Simulation summary

r2SCAN on HSE06 geometries gives an iridium dopant on an aluminum site in α-Al<sub>2</sub>O<sub>3</sub> [R-3c] (charge -1, spin 1/2, about C1 symmetry, nucleus: O with 3 Al at 1.83 to 2.00 Å and 1 Ir at 2.08 Å, 2.08 Å from the atom with the most spin) (remark: in a test radical the isotropic part was over 25% off the all-electron value) an isotropic ¹⁷O hyperfine constant A<sub>iso</sub> of -7.90 MHz and an anisotropic ¹⁷O hyperfine coupling constant b (A∥ = a + 2b) of -1.75 MHz. DD-PBE0 on HSE06 geometries predicts that a pair made of a magnesium dopant on a zirconium site and a silicon dopant on a zirconium site in monoclinic ZrO<sub>2</sub> (charge -1, spin 1/2, about C1 symmetry, nucleus: O with 3 Zr at 2.06 to 2.18 Å, 2.51 Å from the atom with the most spin) (remark: this charge is never the stable one) has an isotropic ¹⁷O hyperfine constant A<sub>iso</sub> of -16.3 MHz, an anisotropic ¹⁷O hyperfine coupling constant b (A∥ = a + 2b) of -15.2 MHz and a N↑ − N↓ in the atom's Voronoi cell of 0.089 electrons. HSE06 gives a pair made of a nitrogen dopant on an oxygen site and a tantalum dopant on a hafnium site in baddeleyite-type HfO<sub>2</sub> (charge +1, spin 1/2, on the O site with 3 Hf at a mean 2.08 Å, about C1 symmetry, nucleus: O with 1 Ta at 2.17 Å and 3 Hf at 2.18 to 2.29 Å, 2.85 Å from the atom with the most spin) (remark: this charge is never the stable one) an isotropic ¹⁷O hyperfine constant A<sub>iso</sub> of -7.78 MHz, an anisotropic ¹⁷O hyperfine coupling constant b (A∥ = a + 2b) of -3.71 MHz, a ¹⁷O quadrupole coupling constant of -1.70 MHz, a nuclear quadrupole coupling asymmetry η of 0.58, a N↑ − N↓ in the atom's Voronoi cell of 0.021 electrons and a net s-electron spin within the atom's projector augmented-wave sphere of 0.001 electrons. PBEsol on HSE06 geometries gives a pair made of a copper dopant on a zinc site and a sulfur dopant on an oxygen site in ZnO (charge 0, spin 1/2, about Cs symmetry, nucleus: O with 4 Zn at 1.98 to 1.99 Å, 2.85 Å from the atom with the most spin) an isotropic ¹⁷O hyperfine constant A<sub>iso</sub> of -6.62 MHz, an anisotropic ¹⁷O hyperfine coupling constant b (A∥ = a + 2b) of -1.29 MHz, a ¹⁷O quadrupole coupling constant of 0.43 MHz and a N↑ − N↓ in the atom's Voronoi cell of 0.009 electrons. DD-PBE0 on HSE06 geometries gives a pair made of a gallium dopant on a magnesium site and a lithium dopant on a magnesium site in MgO (charge -1, spin 1/2, about C2v symmetry, nucleus: O with 5 Mg at 2.05 to 2.12 Å and 1 Ga at 2.18 Å, 2.18 Å from the atom with the most spin, mean of 2 alike) (remark: this charge is never the stable one) an isotropic ¹⁷O hyperfine constant A<sub>iso</sub> of -124 MHz, an anisotropic ¹⁷O hyperfine coupling constant b (A∥ = a + 2b) of -11.1 MHz, a ¹⁷O quadrupole coupling constant of -1.01 MHz and a N↑ − N↓ in the atom's Voronoi cell of 0.077 electrons. r2SCAN on HSE06 geometries predicts that a pair made of a lanthanum dopant on a hafnium site and a lanthanum dopant on a hafnium site in HfSiO<sub>4</sub> [I4<sub>1</sub>/amd] (charge 0, spin 1, about C1 symmetry, nucleus: O with 1 Si at 1.65 Å and 1 Hf at 2.09 Å, with the most spin) (remark: the defect's images may have set the spin's place; in a test radical the isotropic part was over 25% off the all-electron value) has an isotropic ¹⁷O hyperfine constant A<sub>iso</sub> of -38.7 MHz and an anisotropic ¹⁷O hyperfine coupling constant b (A∥ = a + 2b) of -40.9 MHz. r2SCAN on HSE06 geometries predicts that a pair made of a silicon dopant on a hafnium site and an oxygen vacancy defect in ordered Hf<sub>0.5</sub>Zr<sub>0.5</sub>O<sub>2</sub> [Pc] (polar orthorhombic phase, Hf and Zr in alternate (001) planes, charge -1, spin 1/2, on the O site with 2 Hf and 1 Zr at a mean 2.11 Å, about C1 symmetry, nucleus: O with 2 Zr at 2.05 to 2.13 Å and 1 Hf at 2.09 Å, 3.04 Å from the atom with the most spin) (remark: in a test radical the isotropic part was over 25% off the all-electron value) has an isotropic ¹⁷O hyperfine constant A<sub>iso</sub> of -10.7 MHz and an anisotropic ¹⁷O hyperfine coupling constant b (A∥ = a + 2b) of -1.30 MHz. r2SCAN on HSE06 geometries predicts that a pair made of a nitrogen dopant on an oxygen site and a nitrogen dopant on an oxygen site in bixbyite Y<sub>2</sub>O<sub>3</sub> (charge +3, spin 1/2, about C1 symmetry, nucleus: O with 4 Y at 2.28 to 2.31 Å, 3.66 Å from the atom with the most spin) (remark: in a test radical the isotropic part was over 25% off the all-electron value) has an isotropic ¹⁷O hyperfine constant A<sub>iso</sub> of -4.83 MHz and an anisotropic ¹⁷O hyperfine coupling constant b (A∥ = a + 2b) of -2.80 MHz. DD-PBE0 on HSE06 geometries gives a pair made of a silicon dopant on a lanthanum site and interstitial oxygen in hexagonal La<sub>2</sub>O<sub>3</sub> [P-3m1] (charge 0, spin 1/2, about C1 symmetry, nucleus: O with 1 O at 2.20 Å and 5 La at 2.49 to 2.84 Å, with the most spin) (remark: this charge is never the stable one) an isotropic ¹⁷O hyperfine constant A<sub>iso</sub> of -83.0 MHz, an anisotropic ¹⁷O hyperfine coupling constant b (A∥ = a + 2b) of -84.6 MHz, a ¹⁷O quadrupole coupling constant of -8.85 MHz and a N↑ − N↓ in the atom's Voronoi cell of 0.549 electrons. PBEsol on HSE06 geometries gives Cd on Ga's site in beta-Ga2O3 [C2/m] (charge 0, spin 1/2, on the Ga site with 6 O at a mean 2.00 Å, about C1 symmetry, nucleus: O with 2 Ga at 1.81 to 1.90 Å and 1 Cd at 2.17 Å, 3.42 Å from the atom with the most spin) an isotropic ¹⁷O hyperfine constant A<sub>iso</sub> of -3.08 MHz, an anisotropic ¹⁷O hyperfine coupling constant b (A∥ = a + 2b) of -11.7 MHz, a ¹⁷O quadrupole coupling constant of 4.25 MHz and a N↑ − N↓ in the atom's Voronoi cell of 0.075 electrons. r2SCAN on HSE06 geometries predicts that a mercury dopant on a germanium site in rutile GeO<sub>2</sub> [P4<sub>2</sub>/mnm] (charge 0, spin 1, about D2h symmetry, nucleus: O with 2 Ge at 1.84 to 1.87 Å and 1 Hg at 2.08 Å, 2.08 Å from the atom with the most spin, mean of 4 alike) (remark: in a test radical the isotropic part was over 25% off the all-electron value) has an isotropic ¹⁷O hyperfine constant A<sub>iso</sub> of -35.5 MHz and an anisotropic ¹⁷O hyperfine coupling constant b (A∥ = a + 2b) of -19.4 MHz.